DFT results

* uncovered (111) face of copper, surface Cu atom (bonded to 9 Cu, and to O of the adsorbate; 0.1 Å above the adsorbate-free surface's top heavy atom) beside intact adsorbed EtCOOH, adsorption density 1.14 nm⁻²: PBEsol ΔSCF on r2SCAN+rVV10 geometries (remark: its lab check passed, but had no case like this) binding energy of the Cu 2p3/2 photoemission line (zero at the Fermi level, calibrated using one measured line) 932.48 eV, Cu 2p3/2 chemical shift referenced to the substrate's own Cu 2p3/2 line -0.33 eV